r2SCAN gives orthorhombic radium copper scandium sulfide RaCuScS3 in No. 63 a mean Bader charge (Ra) of 1.52 e, a mean Bader charge (Cu) of 0.44 e, a mean Bader charge (Sc) of 1.87 e and a mean Bader charge (S) of -1.28 e.